Computed values

We ran PBE0-D3(BJ)//ωB97X-D3(BJ) on the gas-phase dissociative electron attachment e⁻ + 4-ClC6H4NH2 → C6H5ClN⁻ (SMILES [NH]c1ccc(Cl)cc1) + H (parent molecule: 4-chloroaniline) (remark: not checked against measurements) and found that its reaction threshold energy from thermochemistry at 0 K is 2.01 eV. We ran ωB97M-V//ωB97X-D3(BJ) on the gas-phase ion-pair formation e⁻ + GaHMe2 → GaMe2⁺ + H⁻ + e⁻ (remark: not checked against measurements) and found that its reaction threshold energy from thermochemistry at 0 K is 8.54 eV. When the HfCl2 + Cl⁺ + 2e⁻ channel in the electron ionization of gas-phase HfCl3 is calculated with r²SCAN-D4//ωB97X-D3(BJ) (remark: not checked against measurements), the reaction threshold energy from thermochemistry at 0 K is 18.45 eV. When the gas-phase ion-pair dissociation e⁻ + MoF3Cl2 → MoF3Cl⁺ + Cl⁻ + e⁻ is calculated with CCSD(T)//ωB97X-D3(BJ) (remark: not checked against measurements; some of this molecule's thresholds have a large triples correction), the reaction threshold energy from thermochemistry at 0 K is 8.24 eV. We ran CCSD(T)//ωB97X-D3(BJ) on the gas-phase ion-pair formation e⁻ + Sn(O)Me2 → Sn(O)Me⁺ (rearranged) + CH3⁻ + e⁻ (remark: not checked against measurements) and found that its reaction threshold energy from thermochemistry at 0 K is 7.72 eV. We ran CCSD(T)//ωB97X-D3(BJ) on the gas-phase dissociative electron attachment e⁻ + Ga(iPr) → Ga + iPr⁻ (remark: not checked against measurements) and found that its reaction threshold energy from thermochemistry at 0 K is 2.50 eV. When the gas-phase dissociative electron attachment e⁻ + AlCl(OMe) → AlCl⁻ + OCH3 is calculated with CCSD(T)//ωB97X-D3(BJ) (remark: not checked against measurements), the reaction threshold energy from thermochemistry at 0 K is 2.70 eV. When the gas-phase dissociative electron attachment e⁻ + Ti(MeCp)I3 → TiI3⁻ + MeCp is calculated with PBE0-D3(BJ)//ωB97X-D3(BJ) (remark: not checked against measurements), the reaction threshold energy from thermochemistry at 0 K is 0.74 eV. We ran ωB97M-V//ωB97X-D3(BJ) on the gas-phase ion-pair formation e⁻ + ScCl → Sc⁺ + Cl⁻ + e⁻ (remark: not checked against measurements; a ground state's spin is unsure; spin-contaminated) and found that its reaction threshold energy from thermochemistry at 0 K is 7.41 eV. We ran B2GP-PLYP-D3(BJ)//ωB97X-D3(BJ) on the gas-phase dissociative ionization e⁻ + AlMe2(NMe2) → AlMe2 + NMe2⁺ + 2 e⁻ (remark: not checked against measurements; a ground state's spin is unsure; the ion is taken intact, though it has a lower isomer) and found that its reaction threshold energy from thermochemistry at 0 K is 12.88 eV. We ran CCSD(T)//ωB97X-D3(BJ) on the gas-phase ion-pair formation e⁻ + SiEtF3 → SiF3⁻ + C2H5⁺ + e⁻ (remark: not checked against measurements) and found that its reaction threshold energy from thermochemistry at 0 K is 9.90 eV. We ran B2GP-PLYP-D3(BJ)//ωB97X-D3(BJ) on the gas-phase dissociative ionization e⁻ + SbH2(NHMe) → SbH2⁺ + NHMe + 2 e⁻ (remark: not checked against measurements) and found that its reaction threshold energy from thermochemistry at 0 K is 10.91 eV. We ran ωB97M-V//ωB97X-D3(BJ) on F⁻ production by DEA to gas-phase TiHF3 with TiHF2 as the neutral fragment (remark: not checked against measurements) and found that its reaction threshold energy from thermochemistry at 0 K is 2.48 eV. We ran B2GP-PLYP-D3(BJ)//ωB97X-D3(BJ) on the AlCl(NC4H8)⁻ + Cl dissociation channel of electron attachment to an isolated AlCl2(NC4H8) molecule (ligand: pyrrolidino) (remark: not checked against measurements) and found that its reaction threshold energy from thermochemistry at 0 K is 3.38 eV. We ran CCSD(T)//ωB97X-D3(BJ) on the gas-phase ion-pair formation e⁻ + ZrMeCl2 → ZrCl2⁺ + CH3⁻ + e⁻ (remark: not checked against measurements) and found that its reaction threshold energy from thermochemistry at 0 K is 10.36 eV. We ran CCSD(T)//ωB97X-D3(BJ) on the Ru(CO)3⁻ + F dissociation channel of electron attachment to an isolated RuF(CO)3 molecule (remark: not checked against measurements) and found that its reaction threshold energy from thermochemistry at 0 K is 2.38 eV.